a single Pt adatom on Rh(111) under 1.5% of biaxial compression
functional: transition-state theory on PBEsol
remark: not checked against measurements
rate per path of hopping in the easiest direction (25 °C): 8.3e+08 s⁻¹
rate per path of hopping in the easiest direction (100 °C): 3.7e+09 s⁻¹
rate per path of hopping in the easiest direction (250 °C): 2.1e+10 s⁻¹
rate per path of hopping in the easiest direction (400 °C): 5.4e+10 s⁻¹